formula & space group & case & functional & remark & result \\
\hline
PbGe$_3$ & P-4m2 & with the lattice vectors of SnGe$_3$ & LDA & - & electronic density of states near the Fermi level (within about 0.2 eV) 0.084 states/eV per atom \\
Nb$_5$Pb & Cmmm & - & r2SCAN+rVV10 & - & electronic density of states near the Fermi level (within about 0.2 eV) 0.788 states/eV per atom \\
FeMg$_6$Ge$_2$ & P-62m & (11-20) in-plane biaxial strain of -1.5% & r2SCAN & - & electronic density of states near the Fermi level (within about 0.2 eV) 0.383 states/eV per atom; spin polarization ratio near the Fermi energy -17.13 %; largest single-site spin moment (m$_{max}$) 2.728 Bohr magnetons; average in-plane normal stress (+ tensile, − compressive) -2.162 GPa \\
Na$_2$AgAuSe$_2$ & P-6m2 & - & SCAN & - & electronic density of states near the Fermi level (within about 0.2 eV) 0.036 states/eV per atom \\
SrMnPb & P4/nmm & - & LDA & not the ground state & electronic density of states near the Fermi level (within about 0.2 eV) 0.897 states/eV per atom; spin polarization ratio near the Fermi energy -29.31 %; largest single-site spin moment (m$_{max}$) 3.363 Bohr magnetons; orbital magnetic moment μ$_L$ of the most magnetic species 0.075 Bohr magnetons \\
LaLuCu$_2$O$_5$ & Cm & under uniaxial strain of +3.6% in the [010] direction & HSE06 & - & electronic density of states near the Fermi level (within about 0.2 eV) 0.141 states/eV per atom \\
Sr$_2$VGeO$_6$ & Fm-3m & sheared by +2.25% between the [001] and [110] axes & r2SCAN & - & electronic density of states near the Fermi level (within about 0.2 eV) 0.313 states/eV per atom; spin polarization ratio near the Fermi energy 100 %; largest single-site spin moment (m$_{max}$) 1.029 Bohr magnetons \\
CdZn2BiSb & P-3m1 & -1% biaxial strain in the (0001) plane & PBEsol & - & electronic density of states near the Fermi level (within about 0.2 eV) 0.346 states/eV per atom; E$_{strain}$ 1.659 meV atom⁻¹; average in-plane normal stress (+ tensile, − compressive) -0.975 GPa \\
delta-AuSn & P63/mmc & -1.5% uniaxial strain along [0001] & r2SCAN & - & electronic density of states near the Fermi level (within about 0.2 eV) 0.313 states/eV per atom; Fermi velocity averaged over the Fermi surface 12.10 10⁵ m/s \\
FePd$_2$Ni & P2/m & external pressure of 4 GPa & r2SCAN+SOC & - & electronic density of states near the Fermi level (within about 0.2 eV) 0.732 states/eV per atom; largest single-site spin moment (m$_{max}$) 3.260 Bohr magnetons; largest single-atom μ$_{orb}$ (magnitude) 0.051 Bohr magnetons \\
AsS$_2$ & R-3m & - & r2SCAN+D4 & - & electronic density of states near the Fermi level (within about 0.2 eV) 0.527 states/eV per atom \\
NiIn2AlO6 & R3 & - & AM05 & - & electronic density of states near the Fermi level (within about 0.2 eV) 0.389 states/eV per atom; spin polarization ratio near the Fermi energy 99.96 %; largest single-site spin moment (m$_{max}$) 0.737 Bohr magnetons \\
Mn$_2$Fe$_5$Pt$_3$ & P2/m & with the lattice vectors of Mn$_2$Fe$_5$Ni$_3$ & rev-vdW-DF2 & - & electronic density of states near the Fermi level (within about 0.2 eV) 1.295 states/eV per atom; spin polarization ratio near the Fermi energy -6.36 %; largest single-site spin moment (m$_{max}$) 1.515 Bohr magnetons \\
Ir$_5$Ni & P4/mmm & with the lattice vectors of Ir$_5$Pt & LDA & - & electronic density of states near the Fermi level (within about 0.2 eV) 1.234 states/eV per atom \\
MoTi$_2$Se$_3$Te$_3$ & P3m1 & - & HSE06 & - & electronic density of states near the Fermi level (within about 0.2 eV) 0.230 states/eV per atom \\
YTiF$_6$ & Fm-3m & (110) in-plane biaxial strain of -1% & WC & - & electronic density of states near the Fermi level (within about 0.2 eV) 0.854 states/eV per atom; spin polarization ratio near the Fermi energy 100 %; largest single-site spin moment (m$_{max}$) 0.877 Bohr magnetons \\